Computed values

crystal, space group, case, functional, remark, result
Ge2Si3, C2/c, "(001) surface, 9.3 Å film, hydrogen-capped", PBEsol, -, IP 4.78 eV
Mg2Cd3S3Te2, R3m, "(11-20) surface, 6.4 Å film", WC, -, electron affinity χ 3.47 eV
Al4PtGe, P4/mmm, -, r2SCAN, -, E_form -0.51 eV atom⁻¹
CuRh4 (110) surface, I4/m, slab thickness = 4.2 Å, HSE06, -, work function Φ 4.67 eV
NaRbSe (100) surface, P4/nmm, slab thickness = 12.0 Å, PBEsol+D3(BJ), -, electron affinity χ 2.15 eV
Ru2Sr2O7, I4_1/amd, "nitrogen substituting for oxygen (next to 4 Sr), 1 of 28 replaced", PBEsol, -, D(E) averaged from about 0.4 eV below to about 0.4 eV above E_F 0.690 states/eV per atom; DOS spin polarization near E_F -10.50 %; highest spin moment of any atom 1.292 μB
Al3Mo2V2, R-3m, -, PET-OMAD-S (machine-learned potential), without LO-TO splitting, highest optical phonon frequency at Γ 359 1/cm
AlZn3ScO6, R3m, "neutral oxygen vacancy (site 2 of 6), 33-atom simulation cell, with respect to the elemental phases", HSE06, doubtful: it includes the strain energy of another functional's geometry, formation enthalpy 4.06 eV
CuSO4, -, "nitrogen substituting for oxygen (1-fold site) in a sheet, 1 of 16 replaced", SevenNet-l3i5 (machine-learned potential), not the ground state, ΔE_sub 3.70 eV
CuHf2As4, P-4m2, "silver substituting for copper, 1 of 4 replaced", SOGGA, doubtful: it includes the strain energy of another functional's geometry, ΔE_sub 0.65 eV
AuNaS2O8, P2_1/c, "neutral sulfur-on-gold antisite, simulation box of 48 atoms", r2SCAN, -, total magnetic moment per cell 1 μB; highest spin moment of any atom 0.248 μB
NiMgSi3, C2/m, "cobalt substituting for nickel, 1 of 10 replaced", PBEsol, -, D(E) averaged from about 0.4 eV below to about 0.4 eV above E_F 0.265 states/eV per atom
TaNbW2Mo4, P2/m, -, PBEsol, doubtful, TaNb3Mo4–TaW3Mo4 mixing energy (P2/m endmembers as reference) -17.53 meV/atom
Ni2Rh4Ti2B (101) surface, I4/mmm, slab thickness = 8.8 Å, HSE06, -, D(E) averaged from about 0.2 eV below to about 0.2 eV above E_F 0.594 states/eV per atom
AlRuTi6C4, P-6m2, "neutral ruthenium-on-titanium antisite (site 1 of 3), 48-atom simulation cell, with respect to the elemental phases", r2SCAN+rVV10, -, formation enthalpy 1.28 eV
Ti2TaSi4Ge2, C2, -, WC, doubtful: it includes the strain energy of another functional's geometry, Ti2TaGe6–Ti2TaSi6 mixing energy (C222 endmembers as reference) 14.47 meV/atom